According to RPBE, Hf3N4Sc2 (010) (C2/m) (slab: large) has an adsorption energy of H by RPBE of -0.44 eV.
At the r²SCAN level, Fe5La3O12 garnet shows a volume of 12.9 Å³ per atom.
According to r²SCAN, Cu9SbAs2S12 (I-42m) has a net moment of 0.00 μB per atom.
According to r²SCAN, CoMgSi2 (Cmcm) has a volume of 13.6 Å³ per atom.